First-principles data

At the DFT-HSE06 level, monoclinic Cd2Sn2PSb3 in C2 (-1.2% biaxial strain in the (001) plane) shows a computed E_gap of 0.3 eV. According to PET-OMat-S (machine-learned potential), hexagonal NbNi7 in P-6m2 has a volume per atom of 12 Å³ per atom. According to DFT-PBEsol, monoclinic HgBr3 in C2 has a computed E_gap of 1.8 eV. According to TASK, tetragonal CrAu2Ni in I-4m2 has a magnetic moment of 0.1 μB per atom. According to DFT-PBEsol, Ru4CoNi3 in Imm2 (at 5 GPa) has a density of states within about 0.2 eV of the Fermi energy of 1.145 states/eV per atom, a spin polarization around the Fermi energy of -4.21 % and a largest local spin magnetic moment μ_spin of 0.948 Bohr magnetons. At the rSCAN level, trigonal Fe6CN2 in P-31m (at 20 GPa) shows a density of states within about 0.2 eV of the Fermi energy of 0.863 states/eV per atom, a spin polarization around the Fermi energy of -56.95 % and a largest local spin magnetic moment μ_spin of 1.754 Bohr magnetons. According to DFT-r2SCAN, rhombohedral RhFeNi2O6 in R3 (R3 order with 75% unlike pairs) has a unit-cell parameter a of 4.990 Å, a lattice parameter c of 13.55 Å, a ρ of 6.342 g cm⁻³ and an avg. NN distance rNN of 1.940 Å. According to mBJ, tetragonal AlHfTaO6 in P42nm (on the lattice of AlGeTaO6) has an electron band mass of 1.42 m0.